Calculated properties

When a bilayer of WSSe (S-W-Se from the bottom) on MoSe2 in AbA BaB stacking (sites lettered from the bottom, anions in capitals, strained to a common lattice) is calculated with LDA (remark: not checked against measurements), the interlayer distance between facing atomic planes is 2.996 Å, the ΔV (top vacuum − bottom vacuum) is 631.7 mV, the interlayer shear phonon frequency with the layers treated as rigid is 18.9 cm^-1 and the ω_LBM (rigid layers) is 31.1 cm^-1.
When the reaction H2O(g) → O(surface) + H2(g) on initially bare Al(100), after adsorbing 9.4 O per nm² (1.27 nm² cell) is calculated with rev-vdW-DF2//r2SCAN+rVV10 (remark: r2SCAN+rVV10 missed its lab check; a rebuilt layer, which a real surface needn't reach), the integral reaction energy at this coverage, averaged from zero coverage is -2.39 eV.
When an ordered monolayer of the phosphonic acid C6H7O3P (R-PO(OH)2 → RPO3H* + ½ H2, R = phenyl) on bare Cu(111) is calculated with optB88-vdW on rev-vdW-DF2 geometries (remark: not checked against measurements; a small difference, which magnifies errors), the energy change per molecule added on taking the packing density from 3.64 to 4.55 per nm² (negative if energy is released) is -2.1 eV and the energy change per molecule added on taking the packing density from 4.55 to 5.21 per nm² (negative if energy is released) is 1.7 eV.
We ran ωB97M-V//ωB97X-D3(BJ) on gaseous TaCl2 (name: tantalum dichloride) (remark: a ground state's spin is unsure) and found that its Ta 6s contribution to the orbital occupied by the extra electron at the optimized anion geometry is 63 %, its Ta 5d contribution to the orbital occupied by the extra electron at the optimized anion geometry is 34 % and its r_rms of the extra electron's orbital in the relaxed anion is 2.1 Å.
We ran RPA on r2SCAN's orbitals on Li_i in amorphous GeO₂ (charge +1, mean over cells) (remark: not checked against measurements; a learned potential made the glass; from 1 of 2 cells) and found that its shift relative to r2SCAN in the migration barrier over 10 Å from the lowest site is 0.03 eV.
We ran PBEsol on polar orthorhombic (Pca21) ZrO2 with Ge on 3.12% of the cation sites and uncompensated vacancies on 1.56% of the O sites (stress-free, one quasi-random Zr31GeO63 cell) (remark: not checked against measurements) and found that its mean static k value at fixed strain is 27.9, its average high-frequency dielectric constant ε∞ is 5.57, its ε11^S (static, a = long axis) is 26.0, its b-axis static k value at fixed strain is 28.7 and its static dielectric constant along the polar c axis at fixed strain is 28.9.
When the etch reaction YF3(s) + HCOOH(g) → YF2(HCOO)(g) + HF(g) of YF₃(s) [Pnma] is calculated with RPBE//r2SCAN+rVV10 (remark: only r2SCAN+rVV10 has a lab check's verdict), the total reaction energy per atom removed is 2.38 eV.
We ran HSE06 (relaxed in HSE06) on amorphous indium zinc oxide (1:3 In:Zn) with one O replaced by Cl (at an O site originally bonded to Zn at 1.95 Å, Zn at 1.98 Å, Zn at 2.01 Å, In at 2.22 Å) (remark: a learned potential made the glass; not checked against measurements; one site in one model) and found that its ΔE_rxn of O vacancy filling (½Cl₂ reference, charge 0 → +1, EF = EC, negative when favored) is -2.07 eV.
We ran PBEsol ΔSCF on r2SCAN+rVV10 geometries on a C atom (in C4H12N, which has no bond to the surface; bonded to 3 H and C) of reacted BuNH2 (turned into C4H12N (with H from the slab, with no bond to the surface)) on hydroxylated anatase TiO₂(001) surface (4.7 terminal OH/nm²) (coverage 0.78 per nm²) (remark: the real surface's full reconstruction is left out; other products may be lower) and found that its EB(C 1s) (adsorbate-free surface E_vac = 0, calibrated to one experimental line) is 290.31 eV.
When N in hcp Ru at the symmetric tilt grain boundary with boundary plane (112̄4) and rotation axis [11̄00] (one solute atom per 0.65 nm²) is calculated with RPBE (remark: the same calculation in r2SCAN missed its lab check), the impurity segregation energy at the preferred site with respect to an interstitial position in bulk Ru (negative = exothermic) is -1.67 eV.
We ran rev-vdW-DF2 on Pt-substituted NbSi₂(101̄2) (Si-terminated, one Si → Pt, site depth 1.9 Å) (remark: this method missed its lab check on pure metals) and found that its substitutional formation energy E_form (Pt supplied by solid platinum, Si removed to solid silicon) is 0.68 eV and its energy change on moving the impurity to this site from an equivalent site 4.1 Å below the surface is -0.42 eV.
We ran HSE06-D3(BJ)//r2SCAN+rVV10 on the reaction Mo(cht)(CO)2* + H2 → Mo(cht)(CO)(H2)* + CO on amorphous Al2O3 with 7.2 OH per nm², carrying the product of Mo(cht)(CO)3 → Mo(cht)(CO)2* + CO (1.11 nm² cell) (remark: not checked against measurements; one patch of a glass that a learned potential made; the slab has a lower form) and found that its reaction energy with the products still adsorbed, referenced to the separated reactants is 0.91 eV, its reaction energy from the separated reactants to the separated products is 1.19 eV and its by-product desorption energy is 0.28 eV.
We ran r2SCAN-D4/SMD//B3LYP-D4 on the hydrolytic cleavage of the B–F bond of [BF₃–F]⁻ by aqueous acid (H₃O⁺) (3 further explicit waters, etchant at 1 mol/L, direct path with no adduct) (remark: this method missed its lab check) and found that its Gibbs free energy of association of the separated reactants into the reactant complex at 25 °C is 18.3 kJ mol⁻¹, its ΔG(25 °C) for separated reactants → TS (B–F cleavage with B–O formation and 2 H transfers) is 115.4 kJ mol⁻¹ and its relative Gibbs energy of the post-reaction complex (25 °C, separated reactants as zero) is 42.3 kJ mol⁻¹.
We ran HSE06 on a near-interface carbon interstitial in SiO₂/4H-SiC(112̄0) (2.2 Å into the amorphous SiO2 from interface 1, bonded to 1 O + 1 Si at charge +2, bonded to 1 O + 2 Si at charge -2) (remark: one site in one model; includes a wider rearrangement of the stack; not converged with the cell's size; this method missed its lab check) and found that its effective correlation energy U for defect charge q = -1 is 0.73 eV.
When an O atom (neighbours Ga at 1.86 Å (which has 4 O), Ga at 1.93 Å (5 O), Ga at 1.95 Å (3 O); 4.97 Å from the defect) at an O vacancy (charge +1; the missing O was bonded to 1 In and 2 Ga; nearest metals Ga at 1.7 Å, In at 1.9 Å, Ga at 2.3 Å, In at 2.7 Å and Ga at 3.5 Å) in amorphous In-Ga-O with In:Ga = 1:2 is calculated with HSE06 on r2SCAN geometries (remark: a learned potential made the glass; this form is never the stable one in HSE06), the s-orbital spin population in the atom's PAW sphere is 0.008 electrons and the p-projected spin density integrated over the atomic PAW sphere is 0.053 electrons.
We ran r2SCAN with a full core hole on the O atom (of those within 4 Å) whose 1s level changes most at an O vacancy (charge 0) in amorphous In-Ga-O with In:Ga = 1:1 (remark: such values missed their lab check; a learned potential made the glass; some sites may ionize in a larger cell; some sites aren't minima in HSE06; some sites include a lasting rearrangement of the glass) and found that its O K-edge absorption centroid shift relative to the same atom without the defect, averaged over 16 sites is -0.02 eV, its ΔE_centroid (O K-edge XAS, same atom with defect minus without, min over 16 sites) is -0.41 eV, its defect-induced shift of the O K-edge XAS centroid for the same atom (highest of 16 sites) is 0.35 eV and its spread (1 s.d.) of the shift in the centre of gravity of the O K-edge absorption among 16 sites is 0.20 eV.